First-principles data

tetragonal K2BrI (space group P4/mmm, No. 123) by DFT-PBE -> ΔHf -1.63 eV atom⁻¹
TaNb3C4 (space group Imm2) by DFT (r2SCAN) -> ΔHf -0.27 eV atom⁻¹
hexagonal BiVS4 (space group P-6m2, No. 187), spin-polarized, FM by DFT-PBE (remark: doubtful: it includes the strain energy of another functional's geometry) -> ΔHf -0.19 eV atom⁻¹
orthorhombic hafnium germanate (HfGeO4) (space group Cmmm, No. 65) by DFT-PBE -> ΔHf -2.45 eV atom⁻¹
trigonal Sn2C3Si3 (space group P3m1, No. 156) by PET-OMAD-S (machine-learned potential) -> ΔHf 1.13 eV atom⁻¹
cubic NiAg3 (space group Pm-3m, No. 221) by SevenNet-0 (machine-learned potential) -> ΔHf 0.17 eV atom⁻¹
tetragonal barium titanate by PW91 -> ΔHf -3.21 eV atom⁻¹ [observed: formation enthalpy = -1659.8 kJ/mol (298 K)]
cubic AgAl (space group Fd-3m, No. 227) by PET-OMat-S (machine-learned potential) -> ΔHf 0.08 eV atom⁻¹
tetragonal BaCaTiSnO6 (space group I-4, No. 82) by MACE-MPA-0+D3(BJ) (machine-learned potential) -> ΔHf -2.88 eV atom⁻¹
CrTaTe4 (space group P2/m) by MACE-MPA-0 (machine-learned potential) (remark: doubtful: it includes the strain energy of another functional's geometry) -> ΔHf -0.26 eV atom⁻¹
ilmenite (TiFeO3) by DFT-PBE (remark: doubtful: it includes the strain energy of another functional's geometry) -> ΔHf -2.22 eV atom⁻¹ [observed: formation enthalpy = -288.5 kcal/mol (ilmenite)]
wurtzite SiGe by DFT-PBEsol -> ΔHf 0.04 eV atom⁻¹